{"formula": "[Mn(C2H4NO2)(H2O)4]+ in water", "case": "octahedral, sextet, ligand bound by 1 amine N and 1 carboxyl O; ligand, in any protonation state: glycinate", "xc": "B3LYP-D4/C-PCM with no outer waters", "O–H bond length of the H with the most positive partial charge [Å]": 0.971, "ZPE correction [kJ mol⁻¹]": 432.9, "coordination number of Mn": 6}